HSE06 gives magnesium fluosilicate (MgSiF6) [#148] a clamped-ion dielectric permittivity ε(∞) of 1.86, a refractive index of 1.37, a birefringence magnitude of 0.001, a sub-gap reflectivity R of 0.024 and an electronic polarisability of 4.80 Å³ per formula unit.

r²SCAN+rVV10 and HSE06 predicts that C16H12NiO12 [#2] has a clamped-ion dielectric permittivity ε(∞) of 3.10, an ionic contribution to the dielectric constant of 1.17, a refractive index of 1.76, a birefringence magnitude of 0.462, a sub-gap reflectivity R of 0.076 and an electronic polarisability of 35.8 Å³ per formula unit.

HSE06 predicts that Sr6ScCrB6O18 [#148] has a clamped-ion dielectric permittivity ε(∞) of 3.08, a refractive index of 1.76, a birefringence magnitude of 0.037, a sub-gap reflectivity R of 0.075 and an electronic polarisability of 37.3 Å³ per formula unit.

r²SCAN and r²SCAN+rVV10 gives TaCu3Te3S [#160] a clamped-ion dielectric permittivity ε(∞) of 8.18, an ionic contribution to the dielectric constant of 0.28, a refractive index of 2.86, a birefringence magnitude of 0.137, a sub-gap reflectivity R of 0.232 and an electronic polarisability of 32.8 Å³ per formula unit.

r²SCAN and r²SCAN+rVV10 gives Rb2AgVS4 [Fddd] a clamped-ion dielectric permittivity ε(∞) of 4.29, an ionic contribution to the dielectric constant of 2.53, a refractive index of 2.07, a birefringence magnitude of 0.360, a sub-gap reflectivity R of 0.122 and an electronic polarisability of 27.4 Å³ per formula unit.

HSE06 predicts that CuEuSeF [#129] has a clamped-ion dielectric permittivity ε(∞) of 5.59, a refractive index of 2.36, a birefringence magnitude of 0.318, a sub-gap reflectivity R of 0.164 and an electronic polarisability of 10.2 Å³ per formula unit.

HSE06 gives ZnCdTe2 [#115] a clamped-ion dielectric permittivity ε(∞) of 7.22, a refractive index of 2.69, a birefringence magnitude of 0.011, a sub-gap reflectivity R of 0.209 and an electronic polarisability of 20.1 Å³ per formula unit.

HSE06 gives AlInZn3O6 [#160] a clamped-ion dielectric permittivity ε(∞) of 3.58, a refractive index of 1.89, a birefringence magnitude of 0.021, a sub-gap reflectivity R of 0.095 and an electronic polarisability of 13.9 Å³ per formula unit.

HSE06 gives Zn3Se2S [Cc] a clamped-ion dielectric permittivity ε(∞) of 5.74, a refractive index of 2.40, a birefringence magnitude of 0.002, a sub-gap reflectivity R of 0.169 and an electronic polarisability of 19.0 Å³ per formula unit.

r2SCAN gives PbCaSr [#62] a clamped-ion dielectric permittivity ε(∞) of 14.6, an ionic contribution to the dielectric constant of 9.50, a refractive index of 3.82, a birefringence magnitude of 0.120, a sub-gap reflectivity R of 0.342 and an electronic polarisability of 21.0 Å³ per formula unit.

r2SCAN predicts that clinopyroxene ZnSiO3 [C2/c] has a clamped-ion dielectric permittivity ε(∞) of 3.05, an ionic contribution to the dielectric constant of 5.17, a refractive index of 1.75, a birefringence magnitude of 0.050, a sub-gap reflectivity R of 0.074 and an electronic polarisability of 5.38 Å³ per formula unit. Experimentally, ZnSiO3 (amorphous) has a refractive index of 1.65 (at 589 nm).

HSE06 gives Dy2B4O9 [P-1] a clamped-ion dielectric permittivity ε(∞) of 3.29, a refractive index of 1.81, a birefringence magnitude of 0.040, a sub-gap reflectivity R of 0.084 and an electronic polarisability of 14.2 Å³ per formula unit.